MgLaIrGe2 (F222), F222 order; HSE06 (remark: doubtful: it includes the strain energy of another functional's geometry); ΔE vs. I-4m2 order: 20.89 meV atom⁻¹
MgCd2Zn2O5 (#20); PBEsol+D3(BJ) (remark: doubtful: it includes the strain energy of another functional's geometry); ΔE vs. I-4m2 order: -3.342 meV atom⁻¹
GeSc2S4 (Fmmm); LDA (remark: doubtful: it includes the strain energy of another functional's geometry); ΔE vs. I-4m2 order: 40.62 meV atom⁻¹
In2Ga2AlSb5 (C222); PBEsol (remark: doubtful: it relaxed to a cell whose proportions differ from the given one's by over 8%); ΔE vs. I-4m2 order: -0.179 meV atom⁻¹
SrMnNiGe2 (#5); SOGGA (remark: doubtful: it includes the strain energy of another functional's geometry); ΔE vs. I-4m2 order: 40.58 meV atom⁻¹
MgHg2Zn2Te5 (#21); LAK (remark: doubtful: it includes the strain energy of another functional's geometry); ΔE vs. I-4m2 order: -0.105 meV atom⁻¹
Sc4SiPS2 (#69); optB88-vdW (remark: doubtful: it includes the strain energy of another functional's geometry); ΔE vs. I-4m2 order: 11.54 meV atom⁻¹